an O vacancy near the interface of amorphous Al2O3 on single-layer MoS2 (interface 1, depth 4.4 Å into a-Al2O3, 3 aluminum neighbors) was studied in HSE06+D3(BJ) (remark: one site in one model; one charge is only metastable; includes a wider rearrangement of the stack; not converged with the cell's size; a lower structure may be missing; this method missed its lab check; includes rebonding), where its Franck–Condon level for the +1 → +2 charge change, measured up from the VBM of monolayer MoS2 equals 0.24 eV, its Franck-Condon shift in the final state of the +1 → +2 charge transition equals 2.62 eV and its offset ΔQ of the potential energy minima in the configuration coordinate diagram, +2/+1 equals 7.3 amu^½ Å.